DFT results

[HSE06] 4H-SiC in P63mc, Nb on Si's site, 4H polytype, charge 0, spin 1/2, on the quasi-cubic site of Si, about C1 symmetry, nucleus: C with 3 Si at 1.86 to 1.87 Å and 1 Nb at 2.12 Å, 2.12 Å from the atom with the most spin (remark: not fully relaxed): A_iso(¹³C) = -14.7 MHz, anisotropic ¹³C HFC A_aniso (A∥ = A_iso + 2A_aniso) = 1.23 MHz, net unpaired spin inside the atomic Voronoi polyhedron = 0.028 electrons, s-projected spin magnetization within the atom's PAW sphere = -0.002 electrons, p-projected spin magnetization within the atom's PAW sphere = -0.006 electrons
[HSE06] 2H-WSe2 in P63/mmc, N on Se's site next to Ta on W's site, 2H polytype, at the measured lattice, charge 0, Cs symmetry, local vibrational mode: the 3rd highest of 4: harmonic vibrational frequency = 550 1/cm
[ωB97X-D3(BJ)] reactant complex of the gas-phase abstraction MoH2(EtCp)2 + NH2 → MoH(EtCp)2 + NH3, total electron spin 1/2: scissile Mo–H bond distance = 1.67 Å, Mo-H MBO (bond broken on reaction) = 0.84, N–H distance (bond formed in the reaction) = 3.01 Å, MBO(N–H) for the bond formed during the reaction = 0.00
[rev-vdW-DF2] atomic C on the N-terminated ε-TaN(10-11) surface, 1.2 C/nm², most stable site: C local vibrational mode (LVM) frequency, lowest of three, host frozen = 369 1/cm, C vibrational frequency (second highest of three modes, frozen lattice) = 475 1/cm, largest of the three carbon vibration frequencies in the rigid-lattice approximation = 593 1/cm
[LAK on r2SCAN geometries] amorphous mixed oxide of indium, gallium and zinc in the atomic proportions 2:1:3, O atom (bonded to 1 In and 3 Zn at 1.90 to 2.06 Å), quenched structure 3, no defects (remark: such values missed their lab check; a learned potential made the glass): nuclear quadrupole coupling constant C_Q of ¹⁷O = 1.60 MHz
[PBEsol on r2SCAN geometries] TaSi₂ in P6₂22, Cr atom occupying a Ta lattice site (Cr_{Ta}): magnetic moment on the Cr atom = 0 μB
[rev-vdW-DF2] reaction Ru(C2H5)Cp(CO)2* + O* → Ru(C2H5)(CO)2* + cyclo[CH(O)CHCHCHCH]* on Ru(10-15) precovered with 5.9 O per nm², simulation cell of 1.69 nm² in the surface plane (remark: this method missed its lab check on clean surfaces' barriers; the layer rearranges into a higher form than its reference, and a lower one may exist; the barrier may be far too high, as the path may not begin at the reactant's lowest pose; the search may have missed a lower arrangement of the layer; a lower path, on which other bonds change too, may exist; the barrier may be too low, as DFT didn't follow the whole path; a lower path may have been missed; DFT didn't follow the whole path): activation barrier with respect to the separately adsorbed reactants = 2.39 eV
[ωB97M-V//r2SCAN+rVV10] diamond(001) (2×1), H-covered apart from the site, reaction H(g) + CH3* → CH4(g) (abstraction by a radical) at a surface C atom, neighbouring C capped by H, 1.01 nm² simulation cell (remark: not checked against measurements): adsorption energy before reaction, E(adsorbed) − E(separated) = 0.04 eV, ΔE_rxn from the separated reactants to the separated products = -0.64 eV, pre-desorption reaction energy, from separated reactants to adsorbed products = -0.78 eV, desorption energy of the gaseous product = 0.14 eV
[HSE06 ΔSCF on r2SCAN+rVV10 geometries] pristine monoclinic HfO₂(001), surface Hf atom (bonded to 4 O, and to 2 F of the adsorbate; 0.8 Å below the adsorbate-free surface's top heavy atom) beside intact adsorbed SiF4, at a coverage of 0.95/nm² (remark: its lab check passed, but had no case like this; the surface is metastable, as it has a lower form; its calibration, in a metal, may not carry over; at best metastable, as a reacted form is lower; a bond of the surface opens; less sure for a transition metal in a compound): Hf 4f7/2 core-level binding energy (CLBE, from the surface's pre-adsorption vacuum level, aligned to one measured peak) = 22.55 eV
[r2SCAN+rVV10] amorphous TeO2, reaction Te-O + NH3 → Te-NH2 + H-O of one molecule with one Te-O bond, mean over 3 typical bonds (remark: barely checked against measurements; a learned potential made the glass; probably about 0.2 eV too low, to judge by coupled cluster on molecules; many such bonds gave no path; at some sites the attacked bond doesn't fully break; at some sites a higher saddle may lie on the way; at some sites it includes the molecule's move from another atom, where it may react more easily): ΔE‡ relative to the molecule's lowest minimum beside the bond = 1.78 eV
[HSE06] N substituting for O near the a-SiO₂/a-InGaZnO₄ interface, at a depth of 2.5 Å in amorphous InGaZnO₄ from interface 1, with 1 Ga, 1 In and 1 Zn nearest neighbors (remark: one site in one model; the glass itself may hold the carrier; includes a wider rearrangement of the stack; not converged with the cell's size; an unsure charge correction; its depth differs with its charge; this method missed its lab check): defect level (+5/+2) above E_V of a-InGaZnO₄ = 1.72 eV, E_c − E(+5/+2), amorphous InGaZnO₄ = 0.91 eV, defect level (+5/+2) above E_V of a-SiO₂ = 2.09 eV, E_c − E(+5/+2), amorphous SiO₂ = 5.38 eV
[r2SCAN+rVV10//rev-vdW-DF2] Ir(acac)3 adsorbed on the Ir(100) surface, acac: acetylacetonate (remark: the same calculation in rev-vdW-DF2 missed its lab check): ΔE_ads (negative for stable adsorption) = -3.92 eV, energy of formation from Ir(s), CH₄(g), H₂O(g) and H₂(g) = 15.40 eV
[r2SCAN+rVV10] β-Si₃N₄(0001) with 6.0 NH₂/nm² and 6.0 NH/nm², gain peak (mostly the scissor of NH2 bonded to Hf) in the infrared difference spectrum (after less before, reacting groups only, field normal to the surface, 20 cm-1 line width) of the step N-H* + N-Hf(NH2)3* → (N)2Hf(NH2)2* + NH3 (earlier: HfCl4 binds at N-H and loses Cl as HCl, then NH3 replaces the grafted group's Cl with NH2, releasing HCl (three times)), lateral cell size 1.5 nm² (remark: not checked against measurements; the product may have lower forms): IR band strength gained per cell, quoted for a single line with the same peak height = 78 km/mol
[HSE06] MgO, complex of a N atom occupying an O lattice site and a N atom occupying an O lattice site (N_{O}–N_{O}), charge +1, spin 1/2, about D2h symmetry, nucleus: Mg with 4 O at 1.95 to 2.20 Å and 2 N at 1.97 Å, 1.97 Å from the atom with the most spin, mean of 2 alike (remark: this charge is never the stable one): e²qQ/h for ²⁵Mg = 16.2 MHz, EFG asymmetry parameter η = 0.14, net unpaired spin inside the atomic Voronoi polyhedron = -0.002 electrons, s-projected spin magnetization within the atom's PAW sphere = -0.001 electrons, p-projected spin magnetization within the atom's PAW sphere = -0.002 electrons, N_d↑ − N_d↓ in the atom's PAW sphere = -0.001 electrons
[r2SCAN+rVV10] zero-bias junction of FE Hf₀.₅Zr₀.₅O₂(001) (Pca2_1) with Ti-terminated TiN(111) on both sides, 8 cation planes thick, ordered alloy, rock-salt TiN strained to fit the film, abrupt single-domain model, polarization counted from cubic fluorite, with 1/6 O removed for each outermost cation at its top interface, at the top electrode (remark: this method missed its lab check; a band edge is near the Fermi level in r2SCAN+rVV10, so carriers may spill into the film; electrons in the film probably pin an interface's barrier; includes any change in the interface's bonding): change in electron Schottky barrier height on polarization reversal (P away from minus toward the electrode) = 0.59 eV
[transition-state theory on rev-vdW-DF2//r2SCAN+rVV10] H-covered InN(000-1), reaction GaCl3(g) + H* → GaCl2* + HCl(g) (exchange with a surface group; the molecule's Cl atom bonds to the surface group's H atom, and the rest of the molecule stays on the surface) at a surface N atom, H on three top atoms in four, 1.30 nm² cell (remark: not checked against measurements; the products lie above the transition state; the saddle may be that of another motion): log10 of the rate constant in s⁻¹ from the adsorbed state at 400 °C = -5.4, log10 of the rate constant in s⁻¹ from the adsorbed state at 550 °C = -1.8, log10 of the rate constant in s⁻¹ from the adsorbed state at 700 °C = 0.7
[r2SCAN molecular dynamics] hydroxylated anatase TiO2(001), with 4.7 terminal OH per nm², recoil ejection of O from the surface, O atom 1.62 Å below the topmost atom, with 2 O-Ti bonds to the surface, recoil along the outward surface normal, 1.28 nm² cell, 0 K (remark: not checked against measurements; from the kinematics of one elastic head-on hit from behind, so not a sputtering threshold): minimum He projectile energy E_min for the threshold recoil = 15.8 eV, minimum Ne projectile energy E_min for the threshold recoil = 10.2 eV, minimum Ar projectile energy E_min for the threshold recoil = 12.4 eV, minimum Kr projectile energy E_min for the threshold recoil = 18.8 eV, minimum Xe projectile energy E_min for the threshold recoil = 26.1 eV, electron beam energy at the knock-on threshold = 69.1 keV
[DD-PBE0 on HSE06 geometries] C-type Y₂O₃, Ge atom occupying an Y lattice site (Ge_{Y}), charge 0, spin 1/2, on the Y site with 6 O at a mean 2.28 Å, about C3 symmetry, nucleus: Ge with 3 O at 1.89 Å, part of the defect and with the most spin (remark: this charge is never the stable one; the isotropic part lacks core polarization): ⁷³Ge Fermi contact hyperfine interaction = -960 MHz, anisotropic ⁷³Ge hyperfine coupling constant b (A∥ = a + 2b) = -14.7 MHz
[rev-vdW-DF2] α-cristobalite SiO₂(101) surface with 4.9 single silanol groups per nm², band of the Si-O stretch of OH bonded to Si (one mode per cell) at the reacting site after the step O-Hf(C5H5)(NMe2)(OH)* + H2O → O-Hf(C5H5)(OH)2* + HNMe2 (earlier: HfCp(NMe2)3 binds at O-H and loses NMe2 as HNMe2, then H2O replaces the grafted group's NMe2 with OH, releasing HNMe2), lateral cell size 1.6 nm² (remark: not checked against measurements; the product may have lower forms): infrared intensity per cell for polarization perpendicular to the surface = 50 km/mol
[BEEF-vdW on rev-vdW-DF2 geometries] (111) face of bare silver, ordered monolayer of the alcohol C8H18O (R-OH → RO* + ½ H2, R = octyl), areal density 3.97 nm⁻², 2-molecule supercell (remark: this kind of calculation missed its lab check; such changes were mostly too negative): WF shift vs. uncoated substrate = -0.60 eV
[HSE06] Al vacancy near the SiO₂/polar-Al₀.₂₅Ga₀.₇₅N interfaces, d = 5.9 Å from interface 1 on the Al₀.₂₅Ga₀.₇₅N side, metal-polar Al₀.₂₅Ga₀.₇₅N (0001) contacting SiO₂, 4×N coordination (remark: one site in one model; the defect moves or rebonds away from this site): total spin magnetization in charge state +2 = 1 μB, closest N–N distance across the vacancy at charge +2 = 1.42 Å, maximum on-site spin moment from Hirshfeld partitioning, on N, charge state +2 = 0.59 μB
[r2SCAN on r2SCAN+rVV10 geometries] non-crystalline TiSi₂O₆, reaction Si-O + H2O → Si-OH + H-O of one molecule with one Si-O bond, min. found across such bonds (remark: the same calculation in r2SCAN+rVV10 missed its lab check on reaction energies; a learned potential made the glass; the search is unsure in glasses with a metal): overall reaction energy from the free gas molecule and guest-free glass to the product (negative if downhill) = -0.94 eV
[r2SCAN+rVV10] bilayer of GaSe-type GaInS2 (S-Ga-In-S from the bottom) on SnSe2 midway between AbC AccA and AbC BaaB stacking, stacking sequence read from the bottom up, capital letters denote anions, lattice-matched by strain (remark: not checked against measurements): energy relative to AbC AccA stacking = 15.55 meV per unit cell, interlayer spacing d (between the facing atomic planes) = 3.289 Å, Δφ (electrostatic potential in vacuum, above minus below) = -327.2 mV
[ωB97X-D3(BJ)] protolytic elimination of HCl from Ti(CH₃)(NH₂)Cl₂ + NH₃ to form Ti(CH₃)(NH₂)₂Cl in the gas phase: Δ_rS(298 K, 1 bar) = 6.4 J/(mol K), change in zero-point energy on reaction = -11.6 kJ/mol